Relaxed structures from a DFT study of Rh(Me-amd)(CO) adsorbed on Si-terminated MnP-type RhSi(011) (axes b < a < c) precovered with 15.2 Si per nm²

They can include metastable forms and reference structures, such as a clean host or a free molecule. Learned potentials proposed many of the starting structures, and made any amorphous part.

A slab (C5H9N2ORh49Si72), relaxed in rev-vdW-DF2 with the first 48 atoms held:
138
Lattice="13.2151 0 0 -5.5688 11.9845 0 0 0 27.5" pbc="T T F"
Si 12.645 1.027 6
Si 5.431 1.414 6
Si 7.949 4.023 6
Si 0.735 4.41 6
Si 3.253 7.019 6
Si 9.255 7.406 6
Si -1.443 10.016 6
Si 4.559 10.403 6
Rh 10.353 0.718 6.726
Rh 1.421 2.201 6.726
Rh 5.657 3.714 6.726
Rh 9.94 5.197 6.726
Rh 0.961 6.71 6.726
Rh 5.244 8.194 6.726
Rh -3.735 9.707 6.726
Rh 0.548 11.19 6.726
Rh 3.475 0.243 6.992
Rh 7.711 1.756 6.992
Rh -1.221 3.239 6.992
Rh 3.015 4.752 6.992
Rh 7.298 6.235 6.992
Rh -1.681 7.748 6.992
Rh 2.602 9.231 6.992
Rh 6.838 10.744 6.992
Si 3.701 2.543 7.718
Si 9.702 2.93 7.718
Si -0.995 5.539 7.718
Si 5.006 5.926 7.718
Si 7.524 8.535 7.718
Si 0.31 8.922 7.718
Si 2.828 11.531 7.718
Si -4.386 11.918 7.718
Si 0.161 2.173 8.795
Si 6.162 2.559 8.795
Si 8.68 5.169 8.795
Si 1.466 5.556 8.795
Si 3.984 8.165 8.795
Si -3.23 8.552 8.795
Si -0.712 11.161 8.795
Si 5.289 11.548 8.795
Rh 6.848 0.35 9.521
Rh 11.084 1.863 9.521
Rh 2.152 3.346 9.521
Rh 6.388 4.859 9.521
Rh -2.544 6.343 9.521
Rh 1.692 7.856 9.521
Rh 5.975 9.339 9.521
Rh -3.004 10.852 9.521
Rh 4.223 1.399 9.843
Rh 8.44 2.923 9.807
Rh -0.477 4.4 9.784
Rh 3.755 5.912 9.778
Rh 8.057 7.398 9.79
Rh -0.942 8.915 9.816
Rh 3.351 10.394 9.775
Rh 7.582 11.917 9.761
Si 8.266 9.714 10.447
Si 9.081 0.734 10.48
Si 1.932 1.069 10.519
Si 4.419 3.711 10.496
Si 10.455 4.073 10.488
Si -0.29 6.696 10.528
Si 5.78 7.062 10.456
Si 1.055 10.091 10.483
Si 5.643 0.372 11.631
Si 11.629 0.76 11.561
Si 0.93 3.375 11.582
Si 6.918 3.735 11.628
Si 9.428 6.352 11.603
Si 2.2 6.725 11.556
Si 4.761 9.337 11.578
Si -2.444 9.778 11.646
Rh 6.775 10.518 12.227
Rh -1.363 3.107 12.345
Rh 2.465 9.014 12.278
Rh 2.915 4.578 12.358
Rh 7.108 6.053 12.359
Rh -1.768 7.54 12.401
Rh 4.077 11.487 12.438
Rh 3.285 0.079 12.525
Rh 7.615 1.551 12.516
Rh 9.173 4.061 12.549
Rh 4.483 7.081 12.47
Rh 8.785 8.516 12.468
Rh 0.63 1.093 12.584
Rh 4.92 2.563 12.59
Rh 0.27 5.575 12.616
Rh -0.155 10.052 12.581
Si 9.988 1.788 13.251
Si 2.621 2.343 13.345
Si 5.23 4.864 13.324
Si -2.116 5.352 13.263
Si 0.602 7.853 13.328
Si 6.508 8.285 13.257
Si -4.259 10.808 13.289
Si 1.924 11.141 13.42
Si 3.414 8.219 14.311
Si 12.333 1.834 14.441
Si 6.226 1.363 14.478
Si 1.687 4.411 14.518
Si -0.837 11.425 14.464
Si 6.666 10.655 14.617
Si -0.632 4.14 14.735
Si 3.392 5.935 14.697
Si 7.013 6.165 14.804
Si -2.125 7.692 14.841
Si 8.343 2.52 14.915
Si 8.921 4.812 14.88
Si 4.442 11.266 14.856
Si 2.598 0.325 14.964
Si 8.951 8.659 14.957
Si 4.731 2.949 15.164
Si -0.202 9.191 15.157
Si 6.538 8.348 15.698
Si 10.33 1.429 15.79
Si 1.984 10.314 15.797
Si 2.515 2.541 15.894
Si 5.229 5.085 15.945
Si -2.247 5.517 15.87
Si -4.525 10.788 15.912
Rh 4.028 9.287 16.274
H -0.208 11.495 17.209
N 1.878 11.308 17.309
C 3.495 7.857 17.438
H 6.188 1.051 17.522
C 0.634 11.954 17.744
N 4.052 10.715 17.89
C 3.006 11.478 18.083
O 3.009 7.125 18.186
H 5.835 11.786 18.316
H 5.909 10.023 18.533
C 5.27 10.903 18.67
H 7.956 1.432 18.797
H 0.468 11.804 18.821
C 8.558 0.578 19.129
H 9.572 0.936 19.333
H 5.064 11.02 19.746
H 8.127 0.207 20.074

A slab (C5H9N2ORh49Si72), relaxed in rev-vdW-DF2 with the first 48 atoms held:
138
Lattice="13.2151 0 0 -5.5688 11.9845 0 0 0 27.5" pbc="T T F"
Si 12.645 1.027 6
Si 5.431 1.414 6
Si 7.949 4.023 6
Si 0.735 4.41 6
Si 3.253 7.019 6
Si 9.255 7.406 6
Si -1.443 10.016 6
Si 4.559 10.403 6
Rh 10.353 0.718 6.726
Rh 1.421 2.201 6.726
Rh 5.657 3.714 6.726
Rh 9.94 5.197 6.726
Rh 0.961 6.71 6.726
Rh 5.244 8.194 6.726
Rh -3.735 9.707 6.726
Rh 0.548 11.19 6.726
Rh 3.475 0.243 6.992
Rh 7.711 1.756 6.992
Rh -1.221 3.239 6.992
Rh 3.015 4.752 6.992
Rh 7.298 6.235 6.992
Rh -1.681 7.748 6.992
Rh 2.602 9.231 6.992
Rh 6.838 10.744 6.992
Si 3.701 2.543 7.718
Si 9.702 2.93 7.718
Si -0.995 5.539 7.718
Si 5.006 5.926 7.718
Si 7.524 8.535 7.718
Si 0.31 8.922 7.718
Si 2.828 11.531 7.718
Si -4.386 11.918 7.718
Si 0.161 2.173 8.795
Si 6.162 2.559 8.795
Si 8.68 5.169 8.795
Si 1.466 5.556 8.795
Si 3.984 8.165 8.795
Si -3.23 8.552 8.795
Si -0.712 11.161 8.795
Si 5.289 11.548 8.795
Rh 6.848 0.35 9.521
Rh 11.084 1.863 9.521
Rh 2.152 3.346 9.521
Rh 6.388 4.859 9.521
Rh -2.544 6.343 9.521
Rh 1.692 7.856 9.521
Rh 5.975 9.339 9.521
Rh -3.004 10.852 9.521
Rh 7.575 11.912 9.74
Rh 8.443 2.929 9.803
Rh -0.477 4.397 9.792
Rh 3.754 5.908 9.77
Rh 8.061 7.405 9.798
Rh -0.94 8.912 9.813
Rh 3.355 10.394 9.774
Rh 4.22 1.399 9.853
Si 9.085 0.737 10.468
Si 1.921 1.063 10.545
Si 4.417 3.713 10.5
Si 10.459 4.071 10.497
Si -0.288 6.692 10.53
Si 5.786 7.062 10.461
Si 8.253 9.728 10.464
Si 1.06 10.088 10.479
Si 11.649 0.785 11.547
Si 5.647 0.371 11.627
Si 0.928 3.366 11.593
Si 6.922 3.746 11.63
Si 9.429 6.357 11.605
Si 2.203 6.711 11.557
Si 4.786 9.335 11.591
Si -2.418 9.788 11.632
Rh 2.475 9.004 12.27
Rh 6.788 10.551 12.26
Rh -1.365 3.098 12.383
Rh 2.914 4.564 12.362
Rh 7.12 6.065 12.369
Rh -1.77 7.547 12.398
Rh 4.097 11.48 12.422
Rh 3.31 0.083 12.549
Rh 7.623 1.543 12.474
Rh 4.479 7.054 12.453
Rh 8.802 8.539 12.467
Rh 0.647 1.101 12.611
Rh 4.931 2.571 12.59
Rh 9.175 4.065 12.55
Rh 0.266 5.573 12.626
Rh -0.133 10.051 12.582
Si 9.97 1.778 13.249
Si 6.512 8.314 13.244
Si 5.246 4.87 13.346
Si -2.119 5.359 13.277
Si 0.605 7.848 13.324
Si -4.176 10.789 13.302
Si 2.631 2.334 13.365
Si 1.959 11.137 13.414
Si 3.471 8.224 14.284
Si 6.246 1.39 14.459
Si 12.194 2.024 14.544
Si 1.722 4.419 14.522
Si -0.73 11.42 14.47
Si 7.054 11.621 14.529
Si 3.416 5.948 14.725
Si -0.585 4.29 14.817
Si -2.203 7.756 14.825
Si 4.742 11.212 14.766
Si 8.31 2.541 14.894
Si 8.9 4.815 14.877
Si 7.004 6.158 14.855
Si 2.76 0.312 15.027
Si 8.848 8.745 14.967
Si 4.715 2.935 15.167
Si -0.183 9.165 15.165
Si 6.493 8.369 15.576
Si 10.217 1.401 15.763
Si 2.064 10.289 15.77
Si 2.517 2.529 15.914
Si -2.302 5.591 15.891
Si -4.423 10.875 15.95
Si 5.237 5.05 15.956
Rh 4.184 9.31 16.195
H -0.101 11.454 17.216
N 1.988 11.283 17.283
C 3.642 7.932 17.428
H 6.289 1.018 17.51
C 0.746 11.923 17.735
N 4.195 10.748 17.812
C 3.13 11.477 18.032
O 3.219 7.226 18.235
H 5.966 11.846 18.206
H 6.069 10.088 18.434
C 5.419 10.958 18.576
H 8.059 1.415 18.768
H 0.597 11.777 18.815
C 8.67 0.564 19.091
H 9.679 0.932 19.301
H 5.229 11.079 19.653
H 8.241 0.178 20.031

A slab (C5H9N2ORh49Si72), relaxed in rev-vdW-DF2 with the first 48 atoms held:
138
Lattice="13.2151 0 0 -5.5688 11.9845 0 0 0 27.5" pbc="T T F"
Si 12.645 1.027 6
Si 5.431 1.414 6
Si 7.949 4.023 6
Si 0.735 4.41 6
Si 3.253 7.019 6
Si 9.255 7.406 6
Si -1.443 10.016 6
Si 4.559 10.403 6
Rh 10.353 0.718 6.726
Rh 1.421 2.201 6.726
Rh 5.657 3.714 6.726
Rh 9.94 5.197 6.726
Rh 0.961 6.71 6.726
Rh 5.244 8.194 6.726
Rh -3.735 9.707 6.726
Rh 0.548 11.19 6.726
Rh 3.475 0.243 6.992
Rh 7.711 1.756 6.992
Rh -1.221 3.239 6.992
Rh 3.015 4.752 6.992
Rh 7.298 6.235 6.992
Rh -1.681 7.748 6.992
Rh 2.602 9.231 6.992
Rh 6.838 10.744 6.992
Si 3.701 2.543 7.718
Si 9.702 2.93 7.718
Si -0.995 5.539 7.718
Si 5.006 5.926 7.718
Si 7.524 8.535 7.718
Si 0.31 8.922 7.718
Si 2.828 11.531 7.718
Si -4.386 11.918 7.718
Si 0.161 2.173 8.795
Si 6.162 2.559 8.795
Si 8.68 5.169 8.795
Si 1.466 5.556 8.795
Si 3.984 8.165 8.795
Si -3.23 8.552 8.795
Si -0.712 11.161 8.795
Si 5.289 11.548 8.795
Rh 6.848 0.35 9.521
Rh 11.084 1.863 9.521
Rh 2.152 3.346 9.521
Rh 6.388 4.859 9.521
Rh -2.544 6.343 9.521
Rh 1.692 7.856 9.521
Rh 5.975 9.339 9.521
Rh -3.004 10.852 9.521
Rh 4.229 1.402 9.834
Rh 8.447 2.926 9.814
Rh -0.472 4.396 9.778
Rh 3.757 5.912 9.782
Rh 8.05 7.398 9.791
Rh -0.949 8.907 9.798
Rh 3.36 10.405 9.78
Rh 7.583 11.92 9.782
Si 8.243 9.72 10.448
Si 1.053 10.09 10.449
Si 9.091 0.737 10.482
Si 1.941 1.076 10.501
Si 4.424 3.71 10.501
Si 10.462 4.073 10.486
Si -0.286 6.693 10.517
Si 5.756 7.068 10.492
Si 5.653 0.372 11.639
Si 11.638 0.743 11.574
Si 0.959 3.378 11.58
Si 6.939 3.732 11.623
Si 9.433 6.336 11.597
Si 2.224 6.733 11.551
Si 4.759 9.348 11.607
Si -2.465 9.76 11.621
Rh 2.444 9.044 12.229
Rh -1.344 3.091 12.324
Rh 7.106 6.052 12.344
Rh 6.768 10.511 12.291
Rh 2.951 4.595 12.365
Rh -1.762 7.517 12.386
Rh 8.793 8.502 12.428
Rh 3.303 0.079 12.489
Rh 7.609 1.549 12.473
Rh -0.202 10.006 12.521
Rh 4.062 11.504 12.468
Rh 0.664 1.096 12.579
Rh 4.95 2.561 12.573
Rh 9.198 4.062 12.558
Rh 0.292 5.556 12.583
Rh 4.487 7.124 12.59
Si 10.021 1.784 13.251
Si 2.668 2.345 13.319
Si 5.251 4.859 13.311
Si -2.075 5.335 13.258
Si 0.607 7.828 13.295
Si 6.534 8.254 13.32
Si -4.282 10.803 13.292
Si 1.817 11.208 13.383
Si 2.998 8.131 14.311
Si -0.777 1.884 14.419
Si -1.032 11.196 14.412
Si 1.788 4.413 14.539
Si 6.57 1.429 14.686
Si -0.531 4.178 14.732
Si 6.606 10.364 14.747
Si 3.497 5.936 14.781
Si 7.095 6.121 14.776
Si -2.03 7.647 14.845
Si 2.525 0.337 14.911
Si 9.061 4.878 14.907
Si 9.118 8.677 14.885
Si 4.518 11.351 14.85
Si 8.57 2.625 14.984
Si 4.844 2.9 15.086
Si -0.158 9.062 15.158
Si 2.87 9.954 15.729
Si 10.518 1.448 15.821
Si 2.634 2.526 15.885
Si -2.124 5.52 15.932
Si 6.983 8.226 15.889
Si -4.522 10.758 15.896
Rh 0.849 11.307 15.862
Si 5.345 5.024 15.963
H 3.626 7.627 17.312
C -0.436 11.656 17.252
N 3.141 9.648 17.486
H 7.273 1.778 17.59
N 2.284 11.751 17.623
C 3.734 8.438 18.046
O -1.166 11.841 18.124
C 2.972 10.791 18.199
C 7.744 1.064 18.277
H 4.811 8.553 18.25
H 8.732 1.471 18.552
H 3.212 8.126 18.964
H 7.118 1.008 19.186
C 3.608 10.967 19.547
H 4.424 11.705 19.47
H 4.03 10.034 19.931
H 2.883 11.36 20.272

A slab (C5H9N2ORh49Si72), relaxed in rev-vdW-DF2 with the first 48 atoms held:
138
Lattice="13.2151 0 0 -5.5688 11.9845 0 0 0 27.5" pbc="T T F"
Si 12.645 1.027 6
Si 5.431 1.414 6
Si 7.949 4.023 6
Si 0.735 4.41 6
Si 3.253 7.019 6
Si 9.255 7.406 6
Si -1.443 10.016 6
Si 4.559 10.403 6
Rh 10.353 0.718 6.726
Rh 1.421 2.201 6.726
Rh 5.657 3.714 6.726
Rh 9.94 5.197 6.726
Rh 0.961 6.71 6.726
Rh 5.244 8.194 6.726
Rh -3.735 9.707 6.726
Rh 0.548 11.19 6.726
Rh 3.475 0.243 6.992
Rh 7.711 1.756 6.992
Rh -1.221 3.239 6.992
Rh 3.015 4.752 6.992
Rh 7.298 6.235 6.992
Rh -1.681 7.748 6.992
Rh 2.602 9.231 6.992
Rh 6.838 10.744 6.992
Si 3.701 2.543 7.718
Si 9.702 2.93 7.718
Si -0.995 5.539 7.718
Si 5.006 5.926 7.718
Si 7.524 8.535 7.718
Si 0.31 8.922 7.718
Si 2.828 11.531 7.718
Si -4.386 11.918 7.718
Si 0.161 2.173 8.795
Si 6.162 2.559 8.795
Si 8.68 5.169 8.795
Si 1.466 5.556 8.795
Si 3.984 8.165 8.795
Si -3.23 8.552 8.795
Si -0.712 11.161 8.795
Si 5.289 11.548 8.795
Rh 6.848 0.35 9.521
Rh 11.084 1.863 9.521
Rh 2.152 3.346 9.521
Rh 6.388 4.859 9.521
Rh -2.544 6.343 9.521
Rh 1.692 7.856 9.521
Rh 5.975 9.339 9.521
Rh -3.004 10.852 9.521
Rh 4.232 1.411 9.817
Rh 8.448 2.928 9.791
Rh -0.47 4.395 9.77
Rh 3.757 5.914 9.779
Rh 8.045 7.397 9.79
Rh -0.938 8.919 9.814
Rh 3.355 10.397 9.792
Rh 7.578 11.914 9.775
Si 9.102 0.726 10.468
Si 1.946 1.069 10.502
Si 4.419 3.713 10.494
Si 10.46 4.073 10.468
Si -0.279 6.694 10.497
Si 5.749 7.074 10.494
Si 8.245 9.718 10.461
Si 1.042 10.088 10.5
Si 5.61 0.359 11.62
Si 11.628 0.728 11.571
Si 0.953 3.353 11.579
Si 6.923 3.738 11.606
Si 9.413 6.335 11.585
Si 2.228 6.723 11.555
Si 4.777 9.339 11.613
Si -2.435 9.772 11.657
Rh -1.363 3.094 12.3
Rh 2.937 4.566 12.349
Rh 7.091 6.051 12.327
Rh -1.773 7.503 12.325
Rh 2.457 9.031 12.272
Rh 6.781 10.503 12.317
Rh 3.271 0.089 12.394
Rh 7.637 1.556 12.375
Rh 8.809 8.506 12.434
Rh 0.619 1.085 12.545
Rh 9.182 4.065 12.527
Rh 0.28 5.532 12.549
Rh 4.092 11.501 12.48
Rh 4.947 2.556 12.582
Rh 4.479 7.117 12.594
Rh -0.185 10.077 12.646
Si 10.009 1.806 13.247
Si -2.087 5.322 13.23
Si 0.587 7.808 13.236
Si 1.857 11.235 13.236
Si 2.647 2.28 13.33
Si 5.224 4.868 13.333
Si 6.542 8.262 13.315
Si -4.222 10.848 13.294
Si 6.377 1.449 14.432
Si -0.794 1.86 14.396
Si 3.075 8.221 14.378
Si 1.81 4.38 14.523
Si -0.528 4.152 14.682
Si 3.068 0.167 14.835
Si 3.465 5.978 14.808
Si 7.096 6.098 14.758
Si -2.13 7.538 14.766
Si 6.673 10.414 14.769
Si 9.001 4.765 14.89
Si 9.098 8.694 14.904
Si -0.176 11.273 14.936
Si 4.493 11.346 14.906
Si 8.45 2.512 14.975
Si 4.787 2.951 15.165
Si -0.187 8.757 15.159
Si 10.472 1.476 15.813
Si 2.587 2.382 15.847
Si 6.96 8.213 15.838
Si -4.302 10.836 15.83
Si -2.179 5.429 15.889
Si 5.326 5.077 15.976
Si 3.032 9.908 16.04
Rh 0.832 10.159 16.768
N 3.665 9.351 17.636
H 5.262 10.701 17.712
C 1.257 11.772 17.68
H 0.86 6.523 17.968
N 1.562 8.53 18.028
O 7.048 0.829 18.135
H -0.363 7.769 18.316
C 2.843 8.476 18.297
H 5.697 9.075 18.259
C 4.894 9.829 18.27
C 0.676 7.474 18.502
H 3.169 6.452 18.897
C 3.429 7.465 19.242
H 4.519 7.535 19.29
H 4.697 10.149 19.306
H 0.792 7.29 19.583
H 3.018 7.58 20.257

A slab (C5H9N2ORh49Si72), relaxed in rev-vdW-DF2 with the first 48 atoms held:
138
Lattice="13.2151 0 0 -5.5688 11.9845 0 0 0 27.5" pbc="T T F"
Si 12.645 1.027 6
Si 5.431 1.414 6
Si 7.949 4.023 6
Si 0.735 4.41 6
Si 3.253 7.019 6
Si 9.255 7.406 6
Si -1.443 10.016 6
Si 4.559 10.403 6
Rh 10.353 0.718 6.726
Rh 1.421 2.201 6.726
Rh 5.657 3.714 6.726
Rh 9.94 5.197 6.726
Rh 0.961 6.71 6.726
Rh 5.244 8.194 6.726
Rh -3.735 9.707 6.726
Rh 0.548 11.19 6.726
Rh 3.475 0.243 6.992
Rh 7.711 1.756 6.992
Rh -1.221 3.239 6.992
Rh 3.015 4.752 6.992
Rh 7.298 6.235 6.992
Rh -1.681 7.748 6.992
Rh 2.602 9.231 6.992
Rh 6.838 10.744 6.992
Si 3.701 2.543 7.718
Si 9.702 2.93 7.718
Si -0.995 5.539 7.718
Si 5.006 5.926 7.718
Si 7.524 8.535 7.718
Si 0.31 8.922 7.718
Si 2.828 11.531 7.718
Si -4.386 11.918 7.718
Si 0.161 2.173 8.795
Si 6.162 2.559 8.795
Si 8.68 5.169 8.795
Si 1.466 5.556 8.795
Si 3.984 8.165 8.795
Si -3.23 8.552 8.795
Si -0.712 11.161 8.795
Si 5.289 11.548 8.795
Rh 6.848 0.35 9.521
Rh 11.084 1.863 9.521
Rh 2.152 3.346 9.521
Rh 6.388 4.859 9.521
Rh -2.544 6.343 9.521
Rh 1.692 7.856 9.521
Rh 5.975 9.339 9.521
Rh -3.004 10.852 9.521
Rh 4.23 1.415 9.807
Rh 8.449 2.924 9.808
Rh -0.47 4.394 9.775
Rh 3.756 5.913 9.777
Rh 8.05 7.392 9.791
Rh -0.945 8.895 9.803
Rh 3.357 10.41 9.776
Rh 7.581 11.915 9.774
Si 8.254 9.714 10.438
Si 9.099 0.733 10.488
Si 1.921 1.089 10.502
Si 4.433 3.71 10.495
Si 10.473 4.069 10.478
Si -0.285 6.684 10.537
Si 5.756 7.062 10.499
Si 1.026 10.1 10.489
Si 5.654 0.385 11.633
Si 11.666 0.747 11.581
Si 0.969 3.395 11.585
Si 6.943 3.742 11.619
Si 9.464 6.335 11.606
Si 2.216 6.739 11.554
Si 4.759 9.345 11.603
Si -2.415 9.738 11.615
Rh 2.436 9.048 12.18
Rh 3.305 0.071 12.341
Rh -1.319 3.078 12.342
Rh 2.972 4.609 12.337
Rh 6.788 10.511 12.273
Rh 7.12 6.05 12.356
Rh 8.815 8.486 12.418
Rh 7.635 1.566 12.473
Rh 9.207 4.048 12.531
Rh -1.708 7.535 12.461
Rh 4.083 11.499 12.483
Rh 4.968 2.563 12.582
Rh 0.309 5.547 12.615
Rh 4.494 7.128 12.6
Rh 0.722 1.115 12.716
Rh -0.201 10.091 12.667
Si 10.025 1.785 13.249
Si -4.261 10.773 13.246
Si 2.718 2.413 13.307
Si 5.252 4.874 13.332
Si -2.078 5.326 13.271
Si 0.593 7.87 13.322
Si 6.554 8.247 13.308
Si 1.845 11.225 13.284
Si 2.956 8.206 14.301
Si -1.46 11.375 14.427
Si -0.806 1.917 14.455
Si 1.819 4.561 14.515
Si 6.522 1.344 14.68
Si 6.602 10.29 14.744
Si -0.503 4.198 14.756
Si 3.559 6.042 14.844
Si 7.126 6.122 14.792
Si -3.865 8.731 14.818
Si 2.052 0.599 14.887
Si 9.028 4.808 14.863
Si -1.787 7.649 14.936
Si 4.534 11.312 14.877
Si 8.526 2.554 14.992
Si 4.876 2.912 15.105
Rh 0.615 11.023 15.426
Si 0.345 8.654 15.619
Si 2.778 10.038 15.72
Si 10.5 1.429 15.845
Si 2.623 2.69 15.862
Si -2.184 5.47 15.877
Si 7.217 8.23 15.907
Si -4.558 10.717 15.92
Si 5.381 5.046 15.993
N 1.071 7.939 17.197
C 0.181 11.401 17.231
H -0.745 6.919 17.433
N 2.97 9.318 17.391
H 0.68 5.886 17.666
C 0.268 6.893 17.85
C 2.203 8.315 17.833
H 4.391 10.794 17.806
H 4.973 9.147 18.126
C 4.096 9.812 18.199
O 0.011 11.631 18.353
H 0.181 7.063 18.931
H 2.424 6.498 18.963
C 2.626 7.57 19.071
H 3.697 7.694 19.253
H 3.806 9.942 19.251
H 2.082 7.927 19.96
